First-principles data

Ti2Pt, slab model of the (100) surface, ~8 Å thick, outermost Pt replaced by Ag
functional: DFT-r2SCAN
work function: 3.69 eV

HfGeSe(100) surface (P4/nmm), thickness t = 14.7 Å
functional: r²SCAN+D3(BJ)-ATM
remark: doubtful
work function: 4.41 eV

Ag5Al3(11-20) surface (R3m), thickness t = 5.8 Å
functional: DFT-HSE06
work function: 4.03 eV

Sc4RuPd3(110) surface (P4/mmm), thickness t = 11.3 Å
functional: DFT-HSE06
work function: 3.77 eV

TiCoAgAl(110) surface (P4mm), thickness t = 16.1 Å
functional: DFT-HSE06
work function: 4.14 eV

HfTi4N5(010) surface (Immm), thickness t = 6.4 Å
functional: DFT-PBEsol
work function: 2.78 eV

In2MnTeO8(100) surface (Cmmm), thickness t = 9.9 Å
functional: r²SCAN+rVV10
work function: 7.11 eV

BaSrAu4, (100) film, about 7 Å thick ({11-20} on the underlying hexagonal axes), with Cu for the outermost Au
functional: DFT-r2SCAN
work function: 2.92 eV

MnAl2(010) surface (Fddd), thickness t = 5.9 Å
functional: DFT-HSE06
remark: doubtful
work function: 4.66 eV

Sc2FeIn(110) surface (P4/mmm), thickness t = 4.5 Å
functional: DFT-PBEsol
work function: 3.44 eV

ScAgCuIn (F-43m), (110) surface, 11.5 Å film
functional: DFT-r2SCAN
work function: 4.18 eV

Mg2Ga (P-62m), (10-10) surface, 14.0 Å film
functional: vdW-DF2
work function: 3.75 eV

Rh4Pd(001) surface (Immm), thickness t = 6.7 Å
functional: DFT-r2SCAN
work function: 4.61 eV

NiCu2Sn4(001) surface (C2/m), thickness t = 10.3 Å
functional: r²SCAN+rVV10
work function: 4.43 eV

YIr4Ga6(001) surface (I-42m), thickness t = 9.2 Å
functional: DFT (LDA)
work function: 4.71 eV

SrGaSi(11-20) surface (P-6m2), thickness t = 16.6 Å
functional: DFT-HSE06
work function: 3.76 eV

Ti2CoCu (Fm-3m), (110) surface, 4.2 Å film
functional: DFT-PBEsol
work function: 4.00 eV

Ca3IrAl3Si2(10-10) surface (P-62m), thickness t = 5.9 Å
functional: rev-vdW-DF2
work function: 3.26 eV

Ti4MoCo3(110) surface (P4/mmm), thickness t = 4.3 Å
functional: DFT-HSE06
work function: 4.28 eV

Mg3RhGa2 (Immm), (010) surface, 8.8 Å film
functional: r²SCAN+SOC
work function: 4.20 eV

LaZnGa3 (P21/m), (001) surface, 22.8 Å film
functional: HISS
work function: 4.54 eV

SrPt2ZnGe, slab model of the (100) surface, approximately 9 Å thick, indexed in the ordered unit cell, with Pd on the outermost Pt sites
functional: DFT-r2SCAN
work function: 3.69 eV

Mg4Pt2GaGe(11-20) surface (P-6m2), thickness t = 10.9 Å
functional: DFT-PBEsol
work function: 4.26 eV

Fe3PdNi6(001) surface (P21/m), thickness t = 8.2 Å
functional: DFT-HSE06
work function: 4.24 eV

Ni3AuBi8(0001) surface (R-3), thickness t = 3.7 Å
functional: HISS
work function: 3.99 eV

WPd4(001) surface (I4/m), thickness t = 3.8 Å
functional: DFT-HSE06
work function: 4.96 eV

Sc3TeSe (P21/m), (010) surface, 5.8 Å film
functional: TASK
remark: doubtful: the cell's symmetry or starting geometry may have kept it from a lower structure
work function: 2.71 eV

MgTa4Rh5(110) surface (P4/mmm), thickness t = 8.2 Å
functional: DFT-r2SCAN
work function: 4.51 eV

Zr2Co2Sn (P4/mbm), (100) surface, 14.2 Å film
functional: HSEsol
work function: 3.30 eV

Y2Pt6Si(0001) surface (R-3m), thickness t = 5.8 Å
functional: mBEEF
work function: 4.92 eV

ScRuCoP2 (I-4m2), (100) surface, 7.6 Å film
functional: r²SCAN+rVV10
work function: 4.50 eV

VRhAs(100) surface (Pnma), thickness t = 12.1 Å
functional: DFT-PBEsol
remark: doubtful
work function: 4.11 eV